Cu (111), bare, hexafluoroacetylacetone (enol) adsorbed, in-plane cell area 0.88 nm²
functional: rev-vdW-DF2//r2SCAN+rVV10
remark: this method missed its lab check on desorption
molecular ΔE$_{ads}$ (negative for binding): -0.12 eV

rutile tin dioxide in P4$_2$/mnm, tetragonal, Ta$_{\mathrm{i}}$
functional: HSE06 + a hydrogenic model with r2SCAN's band mass
remark: a lower state may be missing; spin-orbit coupling matters here, and is left out; less sure for a partly filled d or f shell; the host's gap may be too narrow; this method missed its lab check
transition level ε(+2/+3) measured from the VBM: 2.64 eV
transition level ε(+2/+3) measured down from the CBM: 0.22 eV
transition level ε(+1/+2) measured from the VBM: 2.76 eV
transition level ε(+1/+2) measured down from the CBM: 0.10 eV
transition level ε(0/+1) measured from the VBM: 2.84 eV
transition level ε(0/+1) measured down from the CBM: 0.03 eV

interstitial O in amorphous InGaZnO4 of low density (5.24 g/cm³), at a site where it rests at charge 0 as a peroxide ion, with O bonded to Ga at 1.93 Å, Zn at 2.25 Å, In at 2.48 Å, and O bonded to Zn at 2.11 Å, In at 2.15 Å, Zn at 2.38 Å
functional: HISS
remark: a learned potential made the glass; not checked against measurements, and a related check on crystals missed; one site in one model
transition level ε(−2/0) measured down from the CBM: 1.57 eV
transition level ε(−2/0) measured from the VBM: 1.98 eV

ligand redistribution IrCl3(g) + Zn(C2H5)2(g) → Ir(C2H5)Cl2(g) + Zn(C2H5)Cl(g)
functional: transition-state theory with Eckart tunneling on r2SCAN-D4//ωB97X-D3(BJ)
remark: not checked against measurements; overstated, as the saddle lies below the reactants; strong spin-orbit coupling is left out
log10 rate constant (cm3 molecule-1 s-1, 100 °C, high-P limit): -9.6
log10 rate constant (cm3 molecule-1 s-1, 200 °C, high-P limit): -9.8
log10 rate constant (cm3 molecule-1 s-1, 300 °C, high-P limit): -10.5
log10 rate constant (cm3 molecule-1 s-1, 400 °C, high-P limit): -11.2

•Si≡(Ge,O,Si) dangling bond near the interface of the HfO$_2$/SiO$_2$/Si$_{0.75}$Ge$_{0.25}$(001) stack with the Si$_{0.75}$Ge$_{0.25}$ strained to Si, 0.6 Å into the Si0.75Ge0.25 from interface 1, the upper (001) face of Si0.75Ge0.25 against SiO2, total charge 0, reaction: Si-H + NH3 → Si-NH2 + H2
functional: HSE06 hybrid DFT
remark: one path at one site in one model; an end point may not be fully relaxed; the path dips below its end; the products have a lower arrangement; not checked against measurements
final-state energy E$_{FS}$ measured from the neutral passivated site and gas-phase NH$_3$ at infinite separation: 1.03 eV

gas-phase EI fragmentation pathway Hf(NCO)$_2$ + e⁻ → [Hf(NCO)]⁺ + NCO + 2e⁻
functional: r2SCAN-D4//ωB97X-D3(BJ)
remark: not checked against measurements
thermochemical threshold at 0 K: 11.99 eV

a-InGaO (In:Ga = 1:5), Ga atom (bonded to 4 O; 3.67 Å from the defect) at an O vacancy holding one H (charge -1; as H on metal; the missing O was bonded to 1 In and 2 Ga; nearest metals Ga at 1.9 Å, In at 2.0 Å, Ga at 2.4 Å, Ga at 3.4 Å and Ga at 3.6 Å)
functional: r2SCAN meta-GGA
remark: not checked against measurements; a learned potential made the glass; metals trap two of the electrons, and in HSE06 such forms are almost never as stable as charge +1; without the cell's charged background, about 0.2 eV higher per unit of positive charge; with the core hole its sign may differ
initial-state Ga 1s core-level shift (CLS) from the mean Ga binding energy in the defect-free film: -0.21 eV
initial-state Ga 1s core-level binding energy shift relative to the same atom in the defect-free structure: 0.03 eV

the reaction AlH(CH3)Br* → Al(CH3)Br* + H* on Al-terminated Al3Ta(110)
functional: harmonic transition-state theory on optB88-vdW//rev-vdW-DF2
remark: the same calculation in rev-vdW-DF2 missed its lab check on barriers
log10 of the forward rate constant in s⁻¹ at 200 °C: 6.7
log10 of the forward rate constant in s⁻¹ at 300 °C: 8.0
log10 of the forward rate constant in s⁻¹ at 400 °C: 8.9
log10 of the reaction probability per gas-surface collision at 300 °C: 0.0

Ag(111) whose terrace holds 0.9 Br atoms per nm², etch step *AgBr + *Br → AgBr2(g) (the Ag is an adatom, and takes Br from the terrace), 1.15 nm² slab cell
functional: r2SCAN+rVV10
TS Bader partial charge on the reacting Br atom: -0.49 e

bare (110)-oriented tungsten surface, C atom (in C2H6N; bonded to 3 H and N; one of 4 alike) of reacted Sn(NMe2)4 (split into C4H12N2Sn (on W) and 2 × C2H6N (on W)), adsorbed at a surface density of 0.88 × 10¹⁴ per cm²
functional: PBEsol ΔSCF on r2SCAN+rVV10 geometries
remark: its lab check passed, but had no case like this; other products may be lower
C 1s binding energy (referenced to the Fermi level, calibrated to one measured line): 285.33 eV

pair of parallel-oriented WSi$_2$N$_4$ septuple layers stacked AbBcBbA BcCaCcB from bottom to top, stacking written from the bottom layer up, anion sites capitalized, field-effect doping with two symmetric gates, 300 K electronic temperature, no relaxation upon doping, top vacuum referenced to bottom vacuum, both extrapolated to the midpoint between the two surface atomic planes
functional: DFT-LDA
remark: the same calculation in r2SCAN+rVV10 missed its lab check
step in electrostatic potential with 3×10¹³ excess electrons per cm²: -9.4 mV

amorphous In-Ga-Zn-O (In:Ga:Zn = 3:1:1), O vacancy (charge +1; the missing O was bonded to 3 In; nearest metals In at 2.0 Å, In at 2.1 Å, In at 2.3 Å, In at 3.3 Å and Ga at 3.6 Å)
functional: r2SCAN meta-GGA
remark: not checked against measurements; a learned potential made the glass; it may ionize in a larger cell; this form is never the stable one in HSE06
standard deviation of the complete electron paramagnetic resonance line shape from hyperfine coupling to indium, gallium and hydrogen nuclei: 175.0 mT
rms EPR linewidth ΔB$_{rms}$ (whole pattern, In, Ga and H hyperfine structure, top-contributing nucleus left out): 123.5 mT
fractional spin participation ratio in a supercell of approximately 170 atoms: 0.148

a free-standing (110) film of 4 cation layers cut from monoclinic (P21/c) Hf0.5Zr0.5O2, Hf and Zr in alternate planes, bare
functional: r2SCAN+rVV10
remark: not checked against measurements
interlayer spacing between cation layers 1 and 2 (numbered from the surface, averaged over both faces): 1.185 Å
interlayer spacing between cation layers 2 and 3 (numbered from the surface, averaged over both faces): 2.421 Å

O vacancy in the near-interface region of crystalline monoclinic HfO$_2$(001) on amorphous SiO$_2$, 0.6 Å into the amorphous SiO2 from interface 1, total charge 0, reaction: the O vacancy + H2 → 2 H on its cations
functional: r2SCAN + harmonic transition-state theory
remark: one path at one site in one model; a lower spin state wasn't relaxed; only H's modes are counted, with one too many at the saddle; no tunnelling; not checked against measurements
forward H/D kinetic isotope effect at 125 °C: 1.2
forward H/D kinetic isotope effect at 400 °C: 1.3
k$_H$/k$_D$ for the reverse reaction at 125 °C: 1.1
k$_H$/k$_D$ for the reverse reaction at 400 °C: 1.0

clean TiN(100), bis(ethylcyclopentadienyl)ruthenium adsorbed on a full inhibitor layer of 3-hexyne (bound by hexyne → C6H9* + ½ H2; 2.8 per nm²), in-plane cell area 1.78 nm²
functional: r2SCAN+rVV10
remark: not checked against measurements; its electronic state is in doubt
molecular ΔE$_{ads}$ (negative for binding): -0.76 eV

gaseous W(C5H4tBu)2O, from the crystal with space group C2/c, 2 formula units per primitive cell, hypothetical packing copied from the Mo analogue
functional: r2SCAN on an unrelaxed geometry taken from a crystal
energy of the S = 1 state relative to the S = 0 state: 154 kJ/mol

bare C54-TiSi2(001), N atom (in N2; bonded to N) of reacted N2O (split into N2 (on Ti) and O (on Si and Ti)), coverage 0.64 per nm²
functional: RPBE ΔSCF on r2SCAN+rVV10 geometries
remark: not checked against measurements; the thin slab distorts; the surface is metastable, as it has a lower form; other products may be lower
N 1s XPS BE shift (ref. N bonded to N in N$_2$O gas, adsorbate-free surface WF added): -5.87 eV

amorphous In-Ga-Zn-O (In:Ga:Zn = 1:3:6), In atom (bonded to 5 O; 3.73 Å from the defect) at an O vacancy holding one H (charge -1; as H on metal; the missing O was bonded to 2 Ga and 2 Zn; nearest metals Ga at 1.3 Å, Zn at 1.8 Å, Zn at 2.0 Å, Zn at 3.1 Å and Ga at 3.6 Å)
functional: HSE06 on r2SCAN geometries
remark: such values missed their lab check, which had only other elements; a learned potential made the glass; metals trap two of the electrons, and in HSE06 such forms are almost never as stable as charge +1; includes a lasting rearrangement of the glass
C_Q (e²qQ/h) of ¹¹⁵In: 264 MHz

gaseous Hf(NCO)2⁻, doublet, anion of: bis(isocyanato)hafnium
functional: ωB97X-D3(BJ)
Hf partial atomic charge (Hirshfeld): 0.01 e
Hirshfeld charge on each isocyanato ligand: -0.50 e
Hirshfeld spin population ρ$_{spin}$(Hf): 0.98
Hirshfeld spin population on each isocyanato ligand: 0.01

amorphous carbon-doped silicon oxide (SiCOH) with a methyl/Si molar ratio of one third (represented by Si$_{30}$C$_{10}$O$_{55}$H$_{30}$), one triplet O2 molecule, one amorphous cell, at the diffusion path's bottleneck, nearest atom 1.77 Å from its center in the gas-free matrix, minimum penetrant–matrix distance O–H 2.37 Å
functional: r2SCAN+rVV10
remark: the glass is a bond-switching model; the search can miss sites where the gas takes an electron or reacts
length of the jump through the saddle point: 5.2 Å
max net atomic shift over the hop (glass atoms only): 0.7 Å
single-hop migration barrier from the shallower site (coarser settings): 0.28 eV
activation energy for that single hop out of the deeper well (coarser computational settings): 0.34 eV

rutile TiO$_2$ supercell (8 formula units) containing 1 oxygen vacancy and 2 Ga substituting for Ti, lowest-energy arrangement considered, (110) film with in-plane lattice parameters fixed to those of MoO$_2$, SG P1
functional: DFT (PBEsol)
remark: not checked against measurements; for one orientation of the dopants
strain energy relative to the unstrained cell: 173.6 meV per formula unit
mean of the two in-plane principal stresses (tension taken as positive): -6.1 GPa
in-plane misfit strain from the basal lattice constant (tensile positive): 5.48 %
in-plane strain ε$_c$ imposed through lattice constant c (tensile > 0): -6.56 %

AlBr* + H* -> Al* + HBr* on Al$_3$Sc(111) (Al/Sc termination)
functional: harmonic transition-state theory on rev-vdW-DF2
remark: this method missed its lab check on barriers; only an estimate, as no saddle converged
common logarithm of the rate constant of the forward reaction in s⁻¹ per site, at 200 °C and unit coverages: -4.5
common logarithm of the rate constant of the forward reaction in s⁻¹ per site, at 300 °C and unit coverages: -1.2
common logarithm of the rate constant of the forward reaction in s⁻¹ per site, at 400 °C and unit coverages: 1.2

gas-phase dissociative electron attachment e⁻ + ZrMeCl3 → ZrMeCl2 + Cl⁻
functional: B2GP-PLYP-D3(BJ)//ωB97X-D3(BJ)
remark: not checked against measurements
thermochemical threshold at 0 K: 1.66 eV

gas-phase dissociative electron attachment e⁻ + AlH3(NCMe) → AlH2(NCMe)⁻ + H, NCMe: acetonitrile
functional: CCSD(T)//ωB97X-D3(BJ)
remark: not checked against measurements
thermochemical threshold at 0 K: 2.64 eV